Computed values

formula & space group & system & functional & remark & result \\
\hline
PdCuZnAl & P4mm & point defect v$_\text{Zn}$[0], simulation box of 32 atoms & r2SCAN & - & DOS within ~0.4 eV of E$_{F}$ 0.278 states/eV per atom \\
V$_{2}$Te$_{3}$ & C2/m & two-dimensional structure, 2-layer stack & rVV10 & - & cleaving energy 0.46 J/m2 \\
Ra$_{2}$CdBi$_{2}$ & Ibam & point defect Cd$_\text{i}$[0], 30-atom supercell, referenced to the pure elements & PET-MAD-S 1.6 (machine-learned potential) & - & E$_{form}$ 0.99 eV \\
ScTeI & - & point defect Bi$_\text{Te}$ in a sheet, substituted fraction x = 1/12 & PBEsol & doubtful & vacuum work function 5.15 eV \\
CrPd$_{4}$ & I4/m & (110) surface plane, 8.6 Å thick film & r2SCAN & not the ground state & vacuum work function 4.73 eV \\
half-Heusler MgPdSb & - & (110) surface plane, 11.1 Å thick film & LDA & - & computed E$_{g}$ 0.00 eV \\
CoGa$_{2}$Al$_{6}$ & Immm & (001) surface plane, 12.4 Å thick film & r2SCAN & - & specific surface energy 0.98 J/m2 \\
Ru2Co3 & C2/m & - & mBEEF & - & magnetic moment per atom 1.35 μB per atom \\
Ni$_{4}$Co$_{2}$AuIn$_{3}$ & Pm & - & PBEsol & - & DOS within ~0.4 eV of E$_{F}$ 1.062 states/eV per atom; electron spin polarization in an energy window around E$_{F}$ -50.17 %; maximum site-projected spin moment 1.849 μ_B; enthalpy of mixing ΔH$_{mix}$ from the P2/m end members Ni$_{4}$Au$_{3}$In$_{3}$ and Ni$_{4}$Co$_{3}$In$_{3}$ -6.722 meV atom⁻¹ \\
Mn$_{5}$NiS$_{8}$ & I$\bar{4}$m2 & point defect Co$_\text{Mn}$ (6-fold site), substituted fraction x = 1/10 & PBEsol+DMFT & - & largest screened d-shell local moment in the paramagnetic phase 3.680 μ_B; instantaneous d-shell moment (maximum over sites) 3.839 μ_B \\
Mg$_{2}$GeSiAs$_{4}$ & I$\bar{4}$ & - & HSE06 & - & formation energy -0.39 eV per atom \\
Ag2Al & C2/c & - & r2SCAN+rVV10 & - & formation energy -0.05 eV per atom \\
MoWFe$_{4}$Pt$_{6}$ & I4/mmm & - & r2SCAN & - & magnetic moment per atom 1.19 μB per atom \\
Pd$_{8}$SbP$_{2}$ & C2/m & point defect Ag$_\text{Pd}$ (site 3 of 3), Ag doping level: 6.25% & optPBE-vdW & - & DOS within ~0.4 eV of E$_{F}$ 0.392 states/eV per atom \\
VPd$_{5}$Au$_{2}$ & I4/mmm & (100) surface plane, 7.9 Å thick film & HSE06 & - & DOS within ~0.2 eV of E$_{F}$ 0.316 states/eV per atom; electron spin polarization in an energy window around E$_{F}$ 23.47 %; maximum site-projected spin moment 1.825 μ_B \\
Fe$_{2}$Pd$_{8}$Ag & - & slab model of the (100) surface, ≈13-Å-thick layer with the outermost Fe substituted by Mn, indices in the ordered crystal's lattice basis & HSE06 & - & DOS within ~0.2 eV of E$_{F}$ 0.359 states/eV per atom; electron spin polarization in an energy window around E$_{F}$ -34.91 %; maximum site-projected spin moment 4.475 μ_B \\
SnGe$_{2}$N$_{4}$ & I$\bar{4}$2d & point defect In$_\text{Sn}$, substituted fraction x = 1/4 & r2SCAN & - & net magnetic moment of the simulation cell (spin only) 1 μ_B; maximum site-projected spin moment 0.087 μ_B \\
MgZn$_{7}$S$_{7}$Te & P1 & point defect Bi$_\text{Zn}$ (site 3 of 7), substituted fraction x = 1/14 & PET-OMAD-S (machine-learned potential) & - & substitution energy E$_{sub}$ 2.32 eV \\
InAl$_{4}$N$_{2}$P$_{3}$ & Cm & - & vdW-DF2 & - & volume 18.4 Å³ per atom \\
VGeSb & P4/nmm & (100) surface plane, 5.4 Å thick film & LDA & doubtful: it includes the strain energy of another functional's geometry & specific surface energy 1.71 J/m2 \\
NbW$_{3}$S$_{7}$Se & Cm & - & r2SCAN-L & - & DOS within ~0.4 eV of E$_{F}$ 0.287 states/eV per atom \\
FeAl$_{5}$Cd & Ama2 & - & MACE-MPA-0 (machine-learned potential) & - & incompressibility 86 GPa \\
Fe2Ir3Zn & P4/mmm & - & PET-OMat-S (machine-learned potential) & - & single-crystal elastic constant C44 131.4 GPa; isotropic Poisson ratio (VRH) 0.203; longitudinal sound velocity v$_{l}$ (polycrystalline) 4.705 km s⁻¹; v$_{t}$ (polycrystal) 2.873 km s⁻¹; Θ$_{D}$ (elastic) 400.7 K \\
Ta$_{2}$WMo$_{3}$N$_{4}$ & P4mm & (110) surface plane, 8.5 Å thick film & HSEsol & - & DOS within ~0.2 eV of E$_{F}$ 0.268 states/eV per atom \\